When YPtSi (space group Pnma) (r2SCAN structure, axes b < a < c) is calculated with DFT-r2SCAN, the ρ₀λ product along a (constant mean free path approximation) is 23.4 ×10⁻¹⁶ Ω m², the ρλ along the b axis at constant λ is 10.8 ×10⁻¹⁶ Ω m², the ρ₀λ product along c (constant mean free path approximation) is 21.9 ×10⁻¹⁶ Ω m² and the resistivity times electron mean free path (same λ for all states, from the directional mean of the conductivity) is 16.6 ×10⁻¹⁶ Ω m².
We ran DFT-HSE06 on Heusler LuCu2In (space group Fm-3m) (r2SCAN structure) and found that its ρ₀λ product (constant mean free path approximation) is 15.3 ×10⁻¹⁶ Ω m².